First-principles data

formula	space group	system	method	remark	result
a-Al2O3/bixbyite In2O3(001)	-	In atom (bonded to 5 O at 2.06 to 2.38 Å; 2.5 Å from the defect's centre; 0.9 Å into the bixbyite In2O3 from the interface) at an O vacancy (charge +2; 1.2 Å into the amorphous Al2O3 from the interface) in a stack	PBEsol ΔSCF on HSE06 geometries	atoms' shifts narrowly missed their lab check; one small model of the interface	core-level In 3d binding-energy shift (relative to the mean line inside the bixbyite In2O3 without the defect) 1.06 eV; initial-state part of the In 3d shift (relative to the mean line inside the bixbyite In2O3 without the defect) 0.96 eV; final-state (screening) part of the In 3d shift (relative to the mean line inside the bixbyite In2O3 without the defect) 0.10 eV
InGaZnO4 (amorphous)	-	In atom (neighbours O at 2.08, 2.14, 2.21, 2.26 and 2.28 Å; H at 1.89 Å; nearest metal Zn at 3.02 Å; 1.89 Å from the defect) at an O vacancy holding two H (charge 0; as two H on metals; the missing O was bonded to 3 In and 1 Zn; nearest metals Zn at 1.9 Å, In at 2.2 Å, In at 2.2 Å, In at 2.3 Å and Zn at 3.0 Å)	LAK ΔSCF on r2SCAN geometries	not checked against measurements; a learned potential made the glass	ΔBE(In 3d) relative to the In mean in the defect-free film -0.07 eV
In2O3 (amorphous)	-	In atom (neighbours O at 2.02, 2.10, 2.14 and 2.22 Å; H at 1.82 Å; nearest metal In at 3.23 Å; 1.82 Å from the defect) at interstitial H (charge -1; as H on metal; nearest metals In at 1.8 Å, In at 1.9 Å, In at 3.2 Å, In at 3.3 Å and In at 3.4 Å)	HSE06 ΔSCF on r2SCAN geometries	not checked against measurements; a learned potential made the glass; usually not the lowest form at this charge; includes a lasting rearrangement of the glass; without the cell's charged background, about 0.2 eV higher per unit of positive charge	ΔBE(In 3d) relative to the In mean in the defect-free film -0.13 eV
amorphous In-Ga-Zn oxide (In:Ga:Zn = 2:1:2)	-	metal with a share of the trapped electrons at an O vacancy (charge 0)	HSE06 ΔSCF on r2SCAN geometries	not checked against measurements; a learned potential made the glass; some sites may ionize in a larger cell	average In 3d binding energy shift for 12 sites occupied by In, with respect to the In average in the defect-free film -0.38 eV; lowest In 3d binding energy shift among 12 In sites with respect to the In average in the defect-free film -0.78 eV; XPS binding-energy shift of In 3d from the indium average in the defect-free film (highest value among 12 sites where the probed atom is In) -0.05 eV; site-to-site variation (1σ) in the In 3d core-level shift across the 12 sites where the atom in question is In 0.27 eV; mean In 3d core-level binding-energy shift over the 7 sites bonded to 4 O (relative to the In mean in the defect-free film) -0.29 eV; mean In 3d core-level binding-energy shift over the 3 sites bonded to 5 O (relative to the In mean in the defect-free film) -0.37 eV
amorphous In-Ga-O with In:Ga = 1:1	-	In atom (neighbours O at 2.04, 2.07, 2.10, 2.16 and 2.27 Å; nearest metal In at 3.09 Å; 3.1 Å from the defect) at interstitial H (charge +1; as a hydroxyl; nearest metals Ga at 2.4 Å, In at 2.7 Å, Ga at 2.8 Å, In at 2.9 Å and In at 3.1 Å)	LAK ΔSCF on r2SCAN geometries	not checked against measurements; a learned potential made the glass; includes a lasting rearrangement of the glass; without the cell's charged background, about 0.2 eV higher per unit of positive charge	ΔBE(In 3d) relative to the In mean in the defect-free film 0.54 eV
amorphous In-Ga-O with In:Ga = 2:1	-	random atom, defect-free	r2SCAN ΔSCF	not checked against measurements; a learned potential made the glass	In 3d BE shift vs. the defect-free film's In mean (highest of 4 sites) -0.02 eV; site-to-site variation (1σ) in the In 3d core-level shift across 4 sites 0.04 eV; average O 1s chemical shift from the mean oxygen binding energy in the defect-free film (16 sites) 0.20 eV; minimum ΔE_B(O 1s) over 16 sites, referenced to the mean for O in the defect-free film -0.68 eV; O 1s BE shift vs. the defect-free film's O mean (highest of 16 sites) 1.03 eV; site-to-site variation (1σ) in the O 1s core-level shift across 16 sites 0.56 eV
amorphous multicomponent oxide with In, Ga and Zn cations in a mole ratio of 1:1:4	-	In atom (with a share of the trapped electrons; neighbours O at 2.17, 2.20, 2.23, 2.27 and 2.57 Å; nearest metal Ga at 2.82 Å; 1.77 Å from the defect) at an O vacancy (charge 0; the missing O was bonded to 1 In, 1 Ga and 1 Zn; nearest metals Ga at 1.4 Å, In at 1.8 Å, Zn at 2.5 Å, In at 3.5 Å and In at 3.5 Å)	r2SCAN ΔSCF	not checked against measurements; a learned potential made the glass	ΔBE(In 3d) relative to the In mean in the defect-free film -0.26 eV
amorphous multicomponent oxide with In, Ga and Zn cations in a mole ratio of 3:1:1	-	In atom (with a share of the trapped electrons; neighbours O at 2.14, 2.17, 2.20 and 2.34 Å; nearest metal Ga at 2.73 Å; 1.45 Å from the defect) at an O vacancy (charge 0; the missing O was bonded to 2 In, 1 Ga and 1 Zn; nearest metals In at 1.4 Å, Ga at 1.7 Å, Zn at 2.5 Å, In at 2.5 Å and In at 3.7 Å)	r2SCAN ΔSCF	not checked against measurements; a learned potential made the glass	ΔBE(In 3d) relative to the In mean in the defect-free film -0.20 eV
amorphous In-Zn-O with In:Zn = 1:3	-	In atom (with a share of the trapped electrons; neighbours O at 2.11, 2.21, 2.30 and 2.38 Å; nearest metal Zn at 2.86 Å; 1.42 Å from the defect) at an O vacancy holding one H (charge -1; as H on metal; the missing O was bonded to 1 In and 3 Zn; nearest metals In at 1.4 Å, Zn at 1.8 Å, Zn at 2.1 Å, Zn at 2.7 Å and Zn at 3.3 Å)	LAK ΔSCF on r2SCAN geometries	not checked against measurements; a learned potential made the glass; it may ionize in a larger cell; metals trap two of the electrons, and in HSE06 such forms are almost never as stable as charge +1; without the cell's charged background, about 0.2 eV higher per unit of positive charge	ΔBE(In 3d) relative to the In mean in the defect-free film -0.57 eV
amorphous Al2O3/amorphous InGaZnO4 heterostructure	-	In atom (bonded to 5 O at 2.00 to 2.43 Å; 2.1 Å from the defect's centre; 1.1 Å into the amorphous InGaZnO4 from the interface) at an O vacancy (charge +2; 0.4 Å into the amorphous Al2O3 from the interface) in a stack	HSE06 ΔSCF	atoms' shifts narrowly missed their lab check; one small model of the interface; includes a wider rearrangement of the stack; atoms move off their sites	core-level shift (CLS) of In 3d from its mean binding energy inside the pristine (defect-free) amorphous InGaZnO4 0.68 eV
amorphous multicomponent oxide with In, Ga and Zn cations in a mole ratio of 2:1:1	-	In atom (with a share of the trapped electrons; neighbours O at 2.09, 2.20, 2.21 and 2.30 Å; nearest metal In at 2.90 Å; 2.8 Å from the defect) at an O vacancy holding one H (charge -1; as H on metal; the missing O was bonded to 3 In and 1 Zn; nearest metals Zn at 1.9 Å, In at 2.2 Å, In at 2.2 Å, In at 2.8 Å and Zn at 3.5 Å)	r2SCAN ΔSCF	not checked against measurements; a learned potential made the glass; it may ionize in a larger cell; metals trap two of the electrons, and in HSE06 such forms are almost never as stable as charge +1; without the cell's charged background, about 0.2 eV higher per unit of positive charge	ΔBE(In 3d) relative to the In mean in the defect-free film -0.14 eV
amorphous multicomponent oxide with In, Ga and Zn cations in a mole ratio of 10:1:1	-	In atom (neighbours O at 2.12, 2.15, 2.16, 2.22, 2.38 and 2.63 Å; nearest metal Ga at 3.00 Å; 2.86 Å from the defect) at an O vacancy (charge +2; the missing O was bonded to 3 In; nearest metals In at 2.4 Å, In at 2.6 Å, In at 2.9 Å, In at 2.9 Å and Zn at 3.2 Å)	LAK ΔSCF on r2SCAN geometries	not checked against measurements; a learned potential made the glass; without the cell's charged background, about 0.2 eV higher per unit of positive charge	ΔBE(In 3d) relative to the In mean in the defect-free film 1.01 eV
amorphous multicomponent oxide with In, Ga and Zn cations in a mole ratio of 4:2:3	-	In atom (with a share of the trapped electrons; neighbours O at 2.17, 2.21 and 2.27 Å; nearest metal In at 2.89 Å; 3.73 Å from the defect) at interstitial H (charge -1; as a hydroxyl; nearest metals Zn at 2.4 Å, Zn at 2.4 Å, Ga at 2.5 Å, Zn at 2.6 Å and Ga at 2.8 Å)	HSE06 ΔSCF on r2SCAN geometries	not checked against measurements; a learned potential made the glass; it may ionize in a larger cell; metals trap two of the electrons, and in HSE06 such forms are almost never as stable as charge +1; without the cell's charged background, about 0.2 eV higher per unit of positive charge	ΔBE(In 3d) relative to the In mean in the defect-free film -0.37 eV
amorphous In-Ga-Zn oxide (In:Ga:Zn = 1:1:2)	-	In atom (with a share of the trapped electrons; neighbours O at 2.14, 2.15, 2.29 and 2.31 Å; nearest metal In at 2.80 Å; 5.02 Å from the defect) at interstitial H (charge -1; as a hydroxyl; nearest metals Ga at 2.4 Å, In at 2.6 Å, Zn at 2.9 Å, Ga at 3.1 Å and Ga at 3.3 Å)	r2SCAN ΔSCF	not checked against measurements; a learned potential made the glass; metals trap two of the electrons, and in HSE06 such forms are almost never as stable as charge +1; includes a lasting rearrangement of the glass; without the cell's charged background, about 0.2 eV higher per unit of positive charge	ΔBE(In 3d) relative to the In mean in the defect-free film -0.32 eV
amorphous multicomponent oxide with In, Ga and Zn cations in a mole ratio of 1:3:2	-	In atom (with a share of the trapped electrons; neighbours O at 2.15, 2.22, 2.23 and 2.36 Å; nearest metal Zn at 2.52 Å; 2.73 Å from the defect) at an O vacancy holding one H (charge -1; as H on metal; the missing O was bonded to 1 In, 1 Ga and 2 Zn; nearest metals Ga at 1.5 Å, Zn at 1.9 Å, Zn at 2.6 Å, In at 2.7 Å and Ga at 3.6 Å)	LAK ΔSCF on r2SCAN geometries	not checked against measurements; a learned potential made the glass; it may ionize in a larger cell; metals trap two of the electrons, and in HSE06 such forms are almost never as stable as charge +1; without the cell's charged background, about 0.2 eV higher per unit of positive charge	ΔBE(In 3d) relative to the In mean in the defect-free film -0.78 eV
amorphous In-Zn-O with In:Zn = 1:2	-	metal atom (of those within 4 Å) whose 1s level changes most at an O vacancy (charge +2)	r2SCAN ΔSCF	not checked against measurements; a learned potential made the glass; without the cell's charged background, about 0.2 eV higher per unit of positive charge; some sites aren't minima in HSE06; some sites include a lasting rearrangement of the glass	average In 3d binding energy shift for 4 sites occupied by In, with respect to the In average in the defect-free film 0.37 eV; lowest In 3d binding energy shift among 4 In sites with respect to the In average in the defect-free film 0.20 eV; XPS binding-energy shift of In 3d from the indium average in the defect-free film (highest value among 4 sites where the probed atom is In) 0.55 eV
amorphous HfO2/amorphous In3GaZn2O8 heterostructure	-	In atom (bonded to 5 O at 2.05 to 2.20 Å; 5.2 Å into the amorphous In3GaZn2O8 from the interface) in a stack	r2SCAN ΔSCF on HSE06 geometries	atoms' shifts narrowly missed their lab check; one small model of the interface	ΔE_B(In 3d) referenced to the average line position inside the a-In3GaZn2O8 layer -0.10 eV
amorphous multicomponent oxide with In, Ga and Zn cations in a mole ratio of 2:2:1	-	In atom (with a share of the trapped electrons; neighbours O at 2.15, 2.21, 2.23, 2.24 and 2.30 Å; nearest metal In at 2.90 Å; 4.12 Å from the defect) at interstitial H (charge -1; as a hydroxyl; nearest metals In at 2.6 Å, In at 2.6 Å, In at 2.7 Å, Ga at 2.8 Å and In at 2.8 Å)	HSE06 ΔSCF on r2SCAN geometries	not checked against measurements; a learned potential made the glass; it may ionize in a larger cell; metals trap two of the electrons, and in HSE06 such forms are almost never as stable as charge +1; without the cell's charged background, about 0.2 eV higher per unit of positive charge	ΔBE(In 3d) relative to the In mean in the defect-free film -0.69 eV
wurtzite zinc oxide	P6_3mc	In-Mg pair (In_{Zn}–Mg_{Zn}), charge +1, atom: In with 4 O at 2.06 to 2.07 Å, part of the defect	HSE06 ΔSCF on r2SCAN geometries	such values missed their lab check, which had only other elements	In 3d binding energy minus that of indium substituting for zinc in charge state +1 0.00 eV
amorphous multicomponent oxide with In, Ga and Zn cations in a mole ratio of 1:3:6	-	In atom (with a share of the trapped electrons; neighbours O at 2.23, 2.26, 2.33 and 2.43 Å; nearest metal Zn at 2.97 Å; 3.5 Å from the defect) at interstitial H (charge -1; as a hydroxyl; nearest metals Zn at 2.5 Å, Zn at 2.6 Å, In at 2.7 Å, Ga at 3.0 Å and Zn at 3.0 Å)	r2SCAN ΔSCF	not checked against measurements; a learned potential made the glass; it may ionize in a larger cell; metals trap two of the electrons, and in HSE06 such forms are almost never as stable as charge +1; includes a lasting rearrangement of the glass; without the cell's charged background, about 0.2 eV higher per unit of positive charge	ΔBE(In 3d) relative to the In mean in the defect-free film -1.02 eV
amorphous multicomponent oxide with In, Ga and Zn cations in a mole ratio of 4:1:1	-	In atom (with a share of the trapped electrons; neighbours O at 2.17, 2.24, 2.39 and 2.42 Å; nearest metal In at 3.04 Å; 3.83 Å from the defect) at interstitial H (charge -1; as a hydroxyl; nearest metals Ga at 2.4 Å, In at 2.6 Å, In at 2.7 Å, In at 2.8 Å and In at 3.2 Å)	LAK ΔSCF on r2SCAN geometries	not checked against measurements; a learned potential made the glass; metals trap two of the electrons, and in HSE06 such forms are almost never as stable as charge +1; includes a lasting rearrangement of the glass; without the cell's charged background, about 0.2 eV higher per unit of positive charge	ΔBE(In 3d) relative to the In mean in the defect-free film -0.22 eV
amorphous multicomponent oxide with In, Ga and Zn cations in a mole ratio of 2:1:3	-	In atom (with a share of the trapped electrons; neighbours O at 2.08, 2.20 and 2.32 Å; nearest metal Zn at 2.61 Å; 1.65 Å from the defect) at an O vacancy (charge 0; the missing O was bonded to 2 In and 2 Zn; nearest metals Zn at 1.6 Å, In at 1.7 Å, In at 2.4 Å, Zn at 2.4 Å and Zn at 3.7 Å)	HSE06 ΔSCF on r2SCAN geometries	not checked against measurements; a learned potential made the glass	ΔBE(In 3d) relative to the In mean in the defect-free film -0.85 eV
Al2O3 on InAs(001) (In-term.)	-	In atom (bonded to 2 O at 2.05 to 2.10 Å and 2 As at 2.61 to 2.62 Å; 0.7 Å into the InAs from the interface) in a stack	PBEsol ΔSCF on HSE06 geometries	atoms' shifts narrowly missed their lab check; one small model of the interface	In 3d CLS vs. mean BE inside InAs 0.06 eV; initial-state contribution to the In 3d core-level shift relative to the mean line inside the InAs -0.34 eV; final-state contribution to the In 3d core-level shift relative to the mean line inside the InAs 0.40 eV
amorphous In-Ga-Zn oxide (In:Ga:Zn = 2:3:1)	-	In atom (neighbours O at 2.10, 2.11, 2.17, 2.18, 2.22 and 2.49 Å; nearest metal Ga at 2.99 Å), defect-free, quenched sample 1	r2SCAN ΔSCF	not checked against measurements; a learned potential made the glass	ΔBE(In 3d) relative to the In mean in the defect-free film 0.14 eV
amorphous In-Zn oxide (In:Zn = 2:1)	-	In atom (neighbours O at 2.01, 2.06, 2.12, 2.25 and 2.29 Å; nearest metal Zn at 3.02 Å; 2.56 Å from the defect) at interstitial H (charge +1; as a hydroxyl; nearest metals Zn at 2.3 Å, In at 2.6 Å, In at 2.7 Å, In at 2.8 Å and In at 2.8 Å)	r2SCAN ΔSCF	not checked against measurements; a learned potential made the glass; without the cell's charged background, about 0.2 eV higher per unit of positive charge	ΔBE(In 3d) relative to the In mean in the defect-free film -0.01 eV
amorphous In-Ga-O with In:Ga = 1:5	-	In atom (with a share of the trapped electrons; neighbours O at 2.19, 2.24, 2.25 and 2.55 Å; nearest metal Ga at 2.64 Å; 3.01 Å from the defect) at interstitial H (charge -1; as a hydroxyl; nearest metals Ga at 2.5 Å, In at 2.5 Å, Ga at 2.5 Å, Ga at 2.8 Å and In at 2.9 Å)	HSE06 ΔSCF on r2SCAN geometries	not checked against measurements; a learned potential made the glass; metals trap two of the electrons, and in HSE06 such forms are almost never as stable as charge +1; without the cell's charged background, about 0.2 eV higher per unit of positive charge	ΔBE(In 3d) relative to the In mean in the defect-free film -0.51 eV
amorphous HfO2/amorphous In2O3 heterostructure	-	In atom (bonded to 6 O at 2.09 to 2.38 Å; 5.1 Å into the amorphous In2O3 from the interface) in a stack	PBEsol ΔSCF on HSE06 geometries	atoms' shifts narrowly missed their lab check; one small model of the interface	ΔE_B(In 3d) referenced to the average line position inside the a-In2O3 layer -0.26 eV; ΔE_B(In 3d, initial state) relative to the amorphous In2O3 interior mean -0.27 eV; ΔBE(In 3d) from final-state screening (vs. a-In2O3 interior average) 0.01 eV
HfO2 on InP(001) (In-term.)	-	In atom (bonded to 1 H at 1.72 Å, 1 O at 2.16 Å and 2 P at 2.55 to 2.56 Å; 0.5 Å into the InP from the interface) in a stack	PBEsol ΔSCF on HSE06 geometries	atoms' shifts narrowly missed their lab check; one small model of the interface	In 3d CLS vs. mean BE inside InP 0.12 eV; initial-state contribution to the In 3d core-level shift relative to the mean line inside the InP -0.16 eV; final-state contribution to the In 3d core-level shift relative to the mean line inside the InP 0.28 eV
amorphous multicomponent oxide with In, Ga and Zn cations in a mole ratio of 1:2:1	-	In atom (with a share of the trapped electrons; neighbours O at 2.14, 2.20, 2.25, 2.26 and 2.27 Å; nearest metal Ga at 2.81 Å; 2.0 Å from the defect) at an O vacancy holding one H (charge -1; as H on metal; the missing O was bonded to 1 In, 2 Ga and 1 Zn; nearest metals Ga at 1.8 Å, In at 2.0 Å, In at 2.2 Å, Zn at 2.5 Å and In at 3.2 Å)	r2SCAN ΔSCF	not checked against measurements; a learned potential made the glass; the structure isn't a minimum in HSE06; metals trap two of the electrons, and in HSE06 such forms are almost never as stable as charge +1; without the cell's charged background, about 0.2 eV higher per unit of positive charge	ΔBE(In 3d) relative to the In mean in the defect-free film -0.48 eV
amorphous In-Ga-O with In:Ga = 1:2	-	metal with a share of the trapped electrons at an O vacancy holding one H (charge -1; with two electrons trapped on metals)	r2SCAN ΔSCF	not checked against measurements; a learned potential made the glass; without the cell's charged background, about 0.2 eV higher per unit of positive charge; some sites may ionize in a larger cell; most sites are probably less stable than at charge +1	average In 3d binding energy shift for 8 sites occupied by In, with respect to the In average in the defect-free film -0.46 eV; lowest In 3d binding energy shift among 8 In sites with respect to the In average in the defect-free film -0.98 eV; XPS binding-energy shift of In 3d from the indium average in the defect-free film (highest value among 8 sites where the probed atom is In) 0.08 eV